When a neutral As vacancy (next to 1 Al and 3 Ga) in Ga7AlP2As6 [R3] (32-atom cell, from the pure elements) is calculated with DFT-PBE (remark: doubtful: it includes the strain energy of another functional's geometry), the defect formation energy is 1.82 eV.
When the neutral H interstitial in trigonal GeSi5C6 [P3m1] (48-atom cell, chemical potentials of the pure elements) is calculated with MACE-MPA-0 (machine-learned potential), the defect formation energy is 1.76 eV.
We ran DFT-PBE on a neutral vacancy on the Zn sublattice (site 2 of 3) in monoclinic Cd2Zn3S5 [Cm] (30-atom cell, chemical potentials of the pure elements) and found that its defect formation energy is 4.11 eV.
We ran DFT-PBEsol on a neutral vacancy on the O sublattice (next to 1 Ta and 2 W) in orthorhombic TaWO4 [Cmmm] (24-atom cell, chemical potentials of the pure elements) and found that its defect formation energy is 4.93 eV.
When a neutral S self-interstitial in monoclinic indium monosulfide [C2/m] (biaxially strained by +1% in the (001) plane, supercell of 36 atoms, indium-rich) is calculated with PBE+D3(BJ), the defect formation energy is 2.03 eV.
We ran DFT-PBEsol on a neutral vacancy on the Co sublattice in cubic Fe4Co3Pd [Im-3m] (32-atom cell, chemical potentials of the pure elements) and found that its defect formation energy is 1.70 eV.
We ran DFT-PBEsol on a neutral W vacancy in TaW2C3 [P-6m2] (24-atom cell, from the pure elements) and found that its defect formation energy is 6.39 eV.
When a neutral Pt vacancy in orthorhombic PtSi [Pnma] (under -2% of biaxial strain in the (001) plane, 32-atom cell, Pt-rich) is calculated with DFT-r2SCAN, the defect formation energy is 1.28 eV.
We ran PBE+D3(BJ) on a neutral vacancy on the Te sublattice (site 3 of 3) in triclinic BiSb3Se3Te3 [P1] (30-atom cell, chemical potentials of the pure elements) and found that its defect formation energy is 1.60 eV.
When neutral antisite P on the Ga sublattice in trigonal InGaAlP3 [P3m1] (24-atom cell, chemical potentials of the pure elements) is calculated with DFT-PBEsol (remark: doubtful: it includes the strain energy of another functional's geometry), the defect formation energy is 2.34 eV.
When neutral antisite Bi on the Sb sublattice in a sheet of SnBiSbS4 (28-atom cell, chemical potentials of the pure elements) is calculated with PBE+D3(BJ) (remark: doubtful: it includes the strain energy of another functional's geometry), the defect formation energy is -0.37 eV.
When a neutral vacancy on the Sn sublattice in rhombohedral Cd2SnGeO6 [R3] (40-atom cell, chemical potentials of the pure elements) is calculated with DFT-r2SCAN, the defect formation energy is 10.42 eV.